Computed values

Calculations on the intermediate in the aqueous cleavage of the Si-C bond of Si(OH)F2-CH2SiH3 (a cluster model of SiC or SiCO) by F⁻ with NH4⁺ (3 further explicit waters, etchant at 1 mol/L, its parts already together, associative path; at this point: adduct) with ωB97M-V/SMD//B3LYP-D4 yield a Wiberg bond order between the central Si and the leaving C of 0.75, a net atomic charge of the silicon centre from intrinsic atomic orbitals of 1.91 e and a q_IAO(leaving C) of -1.13 e.